{"compound": "PdCrO2", "space_group": "R-3m", "method": "DFT (PBE)", "formation energy [eV atom⁻¹]": -1.37}
{"compound": "chalcopyrite lithium gallium telluride", "method": "MS2", "formation energy [eV atom⁻¹]": -0.65}